Simulation summary

When Rh2VSn (space group I4/mmm) is calculated with DFT (r2SCAN), the formation energy is -0.5 eV per atom.